DFT results

crystal; method; remark; result
interface between largely disordered AuRu and HfO2, with 7 O/nm² at the interface; r²SCAN; a learned potential made the glass; Φ_m of the separated electrode 6.099 eV
largely disordered IrTi on amorphous HfO2 with 4.5 O/nm² between them; r²SCAN; a learned potential made the glass; Φ_m of the separated electrode 4.230 eV
interface between Cu3Mn and HfO2; r²SCAN; a learned potential made the glass; "Φ_m of the separated electrode 4.207 eV; rigid work of separation 1.196 J/m²"
interface between Os3Be and Al2O3; r²SCAN; a learned potential made the glass; "Φ_m of the separated electrode 4.427 eV; rigid work of separation 2.462 J/m²"
interface between crystalline TiAlC2 and Al2O3, with 4.5 O/nm² at the interface; r²SCAN; a learned potential made the glass; Φ_m of the separated electrode 4.735 eV
interface between crystalline W3Zr and ZrO2, with 4.5 O/nm² at the interface; r²SCAN; a learned potential made the glass; "Φ_m of the separated electrode 4.545 eV; rigid work of separation 3.869 J/m²"
interface between crystalline HfN and HfO2; r²SCAN; a learned potential made the glass; "Φ_m of the separated electrode 4.762 eV; rigid work of separation 1.144 J/m²"
interface between CoSb and ZrO2; r²SCAN; a learned potential made the glass; "Φ_m of the separated electrode 4.475 eV; rigid work of separation 0.179 J/m²"
crystalline IrNb on amorphous HfSiO4 with 4.5 O/nm² between them; r²SCAN; a learned potential made the glass; "Φ_m of the separated electrode 5.017 eV; rigid work of separation 2.162 J/m²"
interface between Hf3Fe and ZrO2; r²SCAN; a learned potential made the glass; "Φ_m of the separated electrode 3.614 eV; rigid work of separation 4.201 J/m²"
interface between crystalline HfN and HfO2, with 4.5 O/nm² at the interface; r²SCAN; a learned potential made the glass; Φ_m of the separated electrode 5.588 eV
interface between crystalline Ta3Ti and Al2O3, with 4.5 O/nm² at the interface; r²SCAN; a learned potential made the glass; "Φ_m of the separated electrode 4.538 eV; rigid work of separation 2.321 J/m²"
interface between HfTi and HfO2; r²SCAN; a learned potential made the glass; "Φ_m of the separated electrode 3.572 eV; rigid work of separation 4.142 J/m²"
crystalline WZr on amorphous HfSiO4; r²SCAN; a learned potential made the glass; "Φ_m of the separated electrode 3.832 eV; rigid work of separation 3.117 J/m²"
interface between crystalline PdW and ZrO2, with 2 O/nm² at the interface; r²SCAN; a learned potential made the glass; "Φ_m of the separated electrode 5.266 eV; rigid work of separation 2.796 J/m²"
interface between Pd3Cu and ZrO2; r²SCAN; a learned potential made the glass; "Φ_m of the separated electrode 4.788 eV; rigid work of separation 1.335 J/m²"
CoRu on amorphous Al2O3; r²SCAN; a learned potential made the glass; "Φ_m of the separated electrode 4.494 eV; rigid work of separation 1.543 J/m²"
interface between Fe and HfO2; r²SCAN; a learned potential made the glass; "Φ_m of the separated electrode 4.033 eV; rigid work of separation 2.399 J/m²"
interface between crystalline Ag and Al2O3, with 4.5 O/nm² at the interface; r²SCAN; a learned potential made the glass; "Φ_m of the separated electrode 5.342 eV; rigid work of separation 1.778 J/m²"
interface between crystalline V3WN4 and HfSiO4, with 2 O/nm² at the interface; r²SCAN; a learned potential made the glass; "Φ_m of the separated electrode 4.689 eV; rigid work of separation 1.902 J/m²"
interface between Ni3Mo and ZrO2; r²SCAN; a learned potential made the glass; "Φ_m of the separated electrode 4.458 eV; rigid work of separation 2.071 J/m²"
interface between crystalline Pd3Mo and HfO2; r²SCAN; a learned potential made the glass; "Φ_m of the separated electrode 4.756 eV; rigid work of separation 1.709 J/m²"
crystalline AgMg on amorphous Al2O3; r²SCAN; a learned potential made the glass; "Φ_m of the separated electrode 3.610 eV; rigid work of separation 1.941 J/m²"
interface between crystalline NbTiN2 and HfSiO4, with 4.5 O/nm² at the interface; r²SCAN; a learned potential made the glass; Φ_m of the separated electrode 5.547 eV